First-principles data

zincblende Ge0.5Si0.5, iron replacing silicon (Fe_{Si}), ordered approximant, q = -2 defect with 4 unpaired e⁻
functional: HSE06
remark: its small supercell probably lowers the symmetry
Fe–Ge interatomic distance (4 closest Ge neighbours): 2.40 Å
force constant k of the Fe–Ge stretch (4 nearest Ge atoms): 7.3 eV/Å²